Calculated properties

- triclinic Ba4Si2SeS7 (P1, triclinic): HSE06 theoretical energy band gap 3.87 eV
- beta-GaS: HSE06+D3 theoretical minimum direct band gap 2.812 eV [measured: smallest direct gap = 3.1 eV (hexagonal layered)]
- rhombohedral Al2GaIn2As5 (R3m, rhombohedral): PBEsol Debye temperature (elastic) 299.0 K
- tetragonal Pt4Mo (I4/m, tetragonal): r2SCAN room-temperature resistivity 27.5 uOhm cm
- In4AlSb5 (R3m): PET-OMAD-S (machine-learned potential) E_f -0.07 eV per atom
- orthorhombic SiC (Imm2, orthorhombic), +1.6% biaxial strain in (100), no Poisson relaxation: evGW0@r2SCAN theoretical minimum direct band gap 2.491 eV [measured: unstrained SiC (3C, F-43m): smallest direct gap = 6.0 eV (298 K)]
- tetragonal Al2AuBaGe (I4mm, tetragonal): r2SCAN+D3(BJ) E_f -0.61 eV per atom
- orthorhombic Mo3Ta (Immm, orthorhombic), [010]–[001] shear strain: +4.5%: r2SCAN DOS within ~0.2 eV of E_F 0.447 states/eV per atom, mean magnitude of the group velocity on the Fermi surface 7.464 10⁵ m/s, total energy per atom referenced to zero strain 15.51 meV per atom, shearing stress 6.853 GPa